monoclinic RaN₂ [C2/c, No. 15], -0.75% biaxial strain parallel to (010)
functional: DFT-r2SCAN
first-shell Ra bond distance (max.): 3.132 angstrom
lattice strain Δd/d_0 of the (010) planes: 0.762 %